Pt3Si (Pnma): theory against experiment

Density
- calculated, PBE: 16.78 g/cm³
- calculated, r2SCAN: 17.17 g/cm³
- calculated, PBEsol: 17.44 g/cm³
- expt.: 17.19 g/cm³ (β, CFe3 type)